r2SCAN run on Sr2InIrO6 [P21/c], (010) surface, ending in O over O and SrO finished: calculated surface gap = 0.25 eV
r2SCAN+U run on Ba5Co5O14 [C2], (100) surface, ending in Ba2CoO2 over O finished: calculated surface gap = 0.93 eV
r2SCAN run on gadolinium vanadium oxide GdVO₄ [#141], (110) slab, 2 O termination above GdV finished: calculated surface gap = 3.01 eV
r2SCAN run on sodium magnesium chloride Na₂MgCl₄ [#55], (100) slab, Cl termination above Cl and Na finished: calculated surface gap = 4.74 eV
r2SCAN+rVV10 run on C₁₀H₈CoN₆O₄S₂ [#2], (011) slab, a half-occupied layer of S termination above a half-occupied layer of CN, a half-occupied layer of Co, a half-occupied layer of CN, a half-occupied layer of S and HO finished: calculated surface gap = 0.94 eV
r2SCAN+rVV10 run on alpha-GeTe [#160], (11-20) slab, a half-occupied layer of GeTe termination above GeTe finished: calculated surface gap = 0.51 eV
r2SCAN run on pyrochlore Lu₂Ti₂O₇, (110) slab, a half-occupied layer of LuTi termination above 2 O finished: calculated surface gap = 2.91 eV
r2SCAN run on RbSbBrF₃ [#2], (1-10) slab, F termination above Sb finished: calculated surface gap = 4.19 eV
r2SCAN run on aluminum niobium oxide AlNbO₄ [#13], (111) slab, O termination above O and O finished: calculated surface gap = 3.45 eV
r2SCAN run on ScAsO₄ [#63], (112) slab, O termination above O finished: calculated surface gap = 3.62 eV
r2SCAN run on BaMgSi [Pnma], (001) surface, ending in Ba over Si finished: calculated surface gap = 0.28 eV
r2SCAN+U run on magnesium vanadium oxide Mg₄VO₅ [#87], (110) slab, MgO termination above MgO and VO finished: calculated surface gap = 0.72 eV
r2SCAN run on scheelite SrWO₄, (112) slab, O termination above O finished: calculated surface gap = 4.63 eV
r2SCAN run on rhombohedral YOF [R-3m], (0001) surface, ending in F over Y finished: calculated surface gap = 5.49 eV
r2SCAN run on Ba₄YSbO₈ [#65], (101) slab, O termination above Ba₄YSbO₆ finished: calculated surface gap = 2.58 eV
r2SCAN run on ilmenite-type CuVO₃ [#148], (10-11) slab, O termination above Cu finished: calculated surface gap = 0.60 eV
r2SCAN+rVV10 run on r-BS [R-3m], (0001) surface, ending in S over B finished: calculated surface gap = 2.23 eV
r2SCAN run on AgAlGe₂O₆ [#15], (110) slab, O termination above Ag finished: calculated surface gap = 1.00 eV
r2SCAN run on strontium copper oxide SrCu₂O₃ [#65], (111) slab, O termination above Cu finished: calculated surface gap = 0.69 eV
r2SCAN+rVV10 run on SiH [#164], (0001) slab, H termination above Si finished: calculated surface gap = 2.22 eV
r2SCAN run on scheelite-type NaReO₄, (001) slab, 2 O termination above NaRe finished: calculated surface gap = 4.07 eV
r2SCAN+rVV10 run on ordered Mg₀.₁₂₅Cd₀.₈₇₅Te [#216], (100) slab, a half-occupied layer of Cd termination above 4 Te finished: calculated surface gap = 1.37 eV
r2SCAN run on Ca3Ir(CN)3 [P63/m], (11-20) surface, ending in N (out of CN) over Ca (out of CaC), N, C (out of CaC), Ca, C (out of CN) and CaN finished: calculated surface gap = 0.95 eV
r2SCAN run on CaBi2O6 [P-31m], (0001) surface, ending in half a plane of Ca over 3 O finished: calculated surface gap = 1.61 eV
r2SCAN+rVV10 run on borcarite (Ca₄Mg[B₄O₆(OH)₆](CO₃)₂), (110) slab, O termination above H finished: calculated surface gap = 4.34 eV
r2SCAN run on double perovskite NaNd₂IrO₆, (11-3) slab, O termination above 2 O (remark: 4f levels left out) finished: calculated surface gap = 0.25 eV
r2SCAN+rVV10 run on thallium gadolinium telluride TlGdTe₂ [#166], (10-14) slab, Te termination above TlGd finished: calculated surface gap = 0.84 eV
r2SCAN+rVV10 run on scandium telluride Sc₂Te₃ [#71], (011) slab, Te termination above Sc, Te and Sc finished: calculated surface gap = 0.24 eV
r2SCAN run on BaAgP₃O₉ [#19], (001) slab, O termination above O and BaO finished: calculated surface gap = 3.73 eV
r2SCAN run on Ruddlesden-Popper Sr2TiO4 [I4/mmm], (001) surface, ending in O over Sr finished: calculated surface gap = 2.43 eV
r2SCAN run on half-Heusler ZrPtSn, (110) slab, ZrPtSn termination above ZrPtSn finished: calculated surface gap = 0.00 eV
r2SCAN run on calcium manganese phosphide CaMn₂P₂ [#164], (10-11) slab, Mn termination above P finished: calculated surface gap = 0.91 eV